Compound, Case, Theory, Remark, Energy of the proposed path's top relative to the gas-phase reactant [eV]
reaction O2* → 2 O* on Ru(0001) precovered with 2.9 tmm per nm², "1.02 nm² cell, tmm: trimethylenemethane", RPBE//rev-vdW-DF2, "any barrier to entering the layer is left out; no saddle, as the path falls straight to the products; the top lies below the separated reactants or products", -1.15